LaSiGeTaO8 (space group I-4m2), biaxially strained by +1.5% in the (100) plane by GGA-PBE → computed Eg 2.93 eV